{"formula": "α-cristobalite SiO2(101) with 4.9 single silanols per nm²", "case": "reaction O-Pd(acac)* + HCOOH → O-Pd(O2CH)* + Hacac (co-reactant's ligand exchange; following O-H* + Pd(acac)2 → O-Pd(acac)* + Hacac; the grafted Pd is bonded to one O and one OH of the surface), 1.63 nm² cell", "xc": "transition-state theory on rev-vdW-DF2//r2SCAN+rVV10", "remark": "r2SCAN+rVV10 missed its lab check on barriers; the products lie above the transition state", "log_10 k(300 °C) for barrier crossing by the adsorbed reactant (k in s⁻¹)": 2.4, "log_10 k(400 °C) for barrier crossing by the adsorbed reactant (k in s⁻¹)": 3.9}